DFT results

We ran DFT-r2SCAN on MoIr2Co (space group Amm2) and found that its lattice constant a is 4.305 angstrom, its unit-cell parameter b is 5.431 angstrom and its lattice parameter c is 9.353 angstrom.